First-principles data

CaMg2Te3 (space group P-3m1) was studied in AK13, where its calculated smallest direct gap equals 3.016 eV. Within PET-OMAD-S+D3(BJ) (machine-learned potential), orthorhombic tridymite (SiO2) (space group C2221) (under biaxial strain of +2% in the (100) plane) is found to have an energy relative to the unstrained cell of 3.131 meV/atom and a mean in-plane stress, positive in tension of 1.690 GPa. MgIn2GeN4 (space group I-42m) was studied in DFT-PBEsol, where its electron effective mass equals 0.11 m_e. Cr3N (space group P-6m2) (keeping the Co3N lattice) was studied in DFT-PBEsol, where its lowest optical phonon at the zone centre (negative if imaginary) equals -80.87 cm⁻¹. FeRu3Pt4 (space group I4/mmm) was studied in DFT-HSE06 (remark: not the ground state; doubtful), where its formation energy equals -0.13 eV/atom. NaICl6 (space group R-3) was studied in DFT-PBEsol, where its mean distance to the nearest neighbour equals 2.545 Å and its mean distance from the Cl site to its first shell of neighbours equals 2.500 Å. rock-salt NbC (space group Fm-3m) (uniaxial strain ∥ [111]: +1.5%) was studied in PET-MAD-S 1.6 (machine-learned potential), where its lowest optical phonon at the zone centre (negative if imaginary) equals 416.1 cm⁻¹. Ba2LaTaS6 (space group R-3) was studied in MACE-MPA-0+D3(BJ) (machine-learned potential) (remark: without LO-TO splitting), where its highest zone-center phonon equals 412 cm-1.